{"formula": "RbNa2CrF6", "sg": "P21/c", "xc": "r²SCAN+U", "Js [T]": 0.24}
{"formula": "Y3Mg3IrPd2", "sg": "P-62m", "xc": "r²SCAN", "V/N [Å^3/atom]": 21.4}
{"formula": "InCuCa₄", "sg": "C2/c", "xc": "r²SCAN", "average Bader charge of Ca [e]": 1.19, "average Bader charge of Cu [e]": -1.93, "average Bader charge of In [e]": -2.85}
{"formula": "Fe₄HfP₂", "sg": "P4₂/mnm", "xc": "r²SCAN", "V/N [Å^3/atom]": 12.7}
{"formula": "K3Cr3TiO8", "sg": "R-3m", "xc": "r²SCAN+U", "nearest-neighbour bond length d(Ti–O) [angstrom]": 1.98, "nearest-neighbour bond length d(Cr–O) [angstrom]": 2.01, "nearest-neighbour bond length d(K–O) [angstrom]": 2.66}
{"formula": "AlCo₂YC", "sg": "Cmcm", "xc": "r²SCAN", "shear modulus [GPa]": 77.0, "E-modulus [GPa]": 197, "Poisson ratio": 0.28, "ρ_calc [g/cm³]": 6.00, "bulk modulus of elasticity [GPa]": 149, "universal anisotropy index A^U": 0.33}
{"formula": "SnAgPd", "sg": "P4/nmm", "xc": "r²SCAN", "DOS at EF with SOC [per eV per atom]": 0.35}
{"formula": "NdIrIn2", "sg": "Cmcm", "xc": "r²SCAN", "elastic constant C11 [GPa]": 145, "elastic constant C12 [GPa]": 76.1, "elastic constant C13 [GPa]": 96.9, "elastic constant C22 [GPa]": 129, "elastic constant C23 [GPa]": 71.0, "elastic constant C33 [GPa]": 113}
{"formula": "Cu₃Fe₄P₆O₂₄", "sg": "P1̄", "xc": "r²SCAN+U", "formation energy from the elements [eV atom⁻¹]": -2.04}
{"formula": "NbY₂C₂", "sg": "C2/c", "xc": "r²SCAN", "reflectivity for light of wavelength 450 nm [%]": 35, "reflectivity for light of wavelength 550 nm [%]": 32, "reflectivity for light of wavelength 633 nm [%]": 34, "reflectivity for light of wavelength 650 nm [%]": 36}
{"formula": "Y3Pd2Zn3", "sg": "P-62m", "xc": "r²SCAN", "DOS at the Fermi level [per eV per atom]": 0.55}
{"formula": "Sr3Sc2O5Se", "sg": "P4/mmm", "xc": "r²SCAN shifted to the HSE06 gap", "absorption threshold for vertical transitions at α = 1 μm⁻¹ [eV]": 4.49, "calculated absorption onset relative to the band gap [eV]": 0.27, "absorption threshold for vertical transitions at α = 10 μm⁻¹ [eV]": 5.08, "direct contribution to the absorption coefficient at 589 nm [per μm]": 0.00, "ideal solar cell efficiency η (thickness L = 0.5 μm, direct absorption) [%]": 0.0}
{"formula": "IrNi₂Sr", "sg": "R3m", "xc": "r²SCAN", "reflectivity for light of wavelength 450 nm [%]": 51, "reflectivity for light of wavelength 550 nm [%]": 55, "reflectivity for light of wavelength 633 nm [%]": 58, "reflectivity for light of wavelength 650 nm [%]": 59}
{"formula": "Pt₂Y₂Si", "sg": "C2/c", "xc": "r²SCAN", "occupation n_4d per Y atom": 2.0, "band center ε_4d − EF of occupied Y states [eV]": -2.84, "occupation n_5d per Pt atom": 8.9, "band center ε_5d − EF of occupied Pt states [eV]": -4.08, "occupation n_3p per Si atom": 3.1, "band center ε_3p − EF of occupied Si states [eV]": -3.53}
{"formula": "TiTl₂Br₂Cl₄", "sg": "C2/m", "xc": "r²SCAN + SOC", "VB spin splitting [meV]": 0.00, "VB spin-splitting coefficient α [eV Å]": 0.00, "SOC-induced conduction-band spin splitting [meV]": 0.00, "coefficient α of the linear-in-k spin splitting in the conduction band [eV Å]": 0.00}
{"formula": "SmPS", "sg": "Pnma", "xc": "r²SCAN", "conduction-band effective mass along a [m0]": 0.29, "electron effective mass along b [m0]": 0.30, "electron m* (∥ c) [m0]": 0.42}